crystal  space group  system  theory  remark  result
tetragonal LaHf$_{2}$Zn  P4/mmm, no. 123  -  r2SCAN+D3(BJ)-ATM  -  computed band gap 0.00 eV
monoclinic Ag$_{3}$AlGa$_{2}$Se$_{6}$  C2, no. 5  -  r2SCAN  -  mean distance from Al to its 4 nearest neighbours 2.415 Å; mean distance from Ga to its 4 nearest neighbours 2.437 Å
ZnHfN2  I-42d  +2.4% biaxial strain in the (001) plane  PBEsol  -  lowest optical phonon at the zone centre (negative if imaginary) 138.8 cm⁻¹; mean electronic relative permittivity 6.888; long-wavelength refractive index (mean over directions) 2.624; birefringence (extraordinary less ordinary index) 0.000
rhombohedral Nb$_{2}$AlC  R-3m, no. 166  -  WC  -  volume 14.7 Å³ per atom
rhombohedral Mg$_{2}$Pb$_{3}$S$_{5}$  R-3m, no. 166  -  HSE06  -  formation energy -0.91 eV per atom
Zn8Se5Te3  P3m1  -  HSE06  -  computed smallest direct gap 1.448 eV
Pb5Se4Te  Immm  -  PBEsol  -  bulk modulus 51 GPa
trigonal YAgSe$_{2}$  P3m1, no. 156  -  PET-OMAD-S (machine-learned potential)  -  lowest optical phonon at the zone centre (negative if imaginary) 64.62 cm⁻¹; mean lattice thermal conductivity at 300 K 1.066 W/(m K); lattice thermal conductivity across the c axis at 300 K 1.273 W/(m K); lattice thermal conductivity along the c axis at 300 K 0.652 W/(m K); mean lattice thermal conductivity at 300 K with a single isotope of each element 1.068 W/(m K)
tetragonal Ru$_{2}$Ni$_{2}$GeSi  P4mm, no. 99  in the Pt$_{2}$Ni$_{2}$GeSi lattice  PBEsol  -  density of states within about 0.2 eV of the Fermi level 1.165 states/eV per atom; spin polarisation near the Fermi level -19.93 %; largest spin moment on one atom 0.636 μB; Drude plasma energy (mean over directions) 3.390 eV; Drude plasma energy (in the basal plane) 3.522 eV; Drude plasma energy (along c) 3.110 eV
rhombohedral Sc$_{3}$Se$_{2}$SF$_{3}$  R32, no. 155  -  PBEsol  without LO-TO splitting  highest zone-center phonon 384 cm⁻¹
orthorhombic Lu$_{4}$P$_{3}$Sb  Cmmm, no. 65  -  PBEsol  -  formation energy -1.41 eV per atom
Cs3KI4  Cmmm  -  PBEsol  -  elastic Debye temperature 99.79 K
tetragonal AuAg$_{2}$Zn  I-4m2, no. 119  in the AuCu$_{2}$Zn lattice  HSE06  -  computed band gap 0.00 eV
cubic Ni$_{2}$SnGe$_{3}$  Pn-3m, no. 224  -  MACE-MPA-0 (machine-learned potential)  -  formation energy -0.13 eV per atom
orthorhombic VW  Cmme, no. 67  -  LDA  -  density of states within about 0.2 eV of the Fermi level 0.761 states/eV per atom; mean Fermi velocity 5.102 10⁵ m/s
CH2As4  Pm  -  vdW-DF3-opt1  -  lowest optical phonon at the zone centre (negative if imaginary) 26.48 cm⁻¹
trigonal MgZn$_{2}$Se$_{2}$Te  P3m1, no. 156  -  BEEF-vdW  -  volume 27.3 Å³ per atom
Ga4N3As  P3m1  -1.5% biaxial strain in the (10-10) plane  GFN1-xTB (tight binding)  -  volume 15.4 Å³ per atom
monoclinic Cd$_{4}$S$_{2}$SeTe  Cm, no. 8  -  PBEsol  -  formation energy -0.53 eV per atom
tetragonal Li$_{2}$BeGeSe$_{4}$  I-4, no. 82  -  HSE06  -  computed band gap 2.86 eV
Cd3ZnS4  P-43m  at 1.5 GPa  Stillinger-Weber (force field)  -  volume 23.0 Å³ per atom
orthorhombic PdAg  Pmmn, no. 59  -  LDA  -  density of states within about 0.2 eV of the Fermi level 0.597 states/eV per atom
tetragonal MnFe$_{2}$ZnN  P4/mmm, no. 123  (110) in-plane biaxial strain of +2%  r2SCAN  -  volume 11.7 Å³ per atom
orthorhombic AuSn  Cmcm, no. 63  -  r2SCAN-L  -  density of states within about 0.2 eV of the Fermi level 0.447 states/eV per atom; mean Fermi velocity 10.44 10⁵ m/s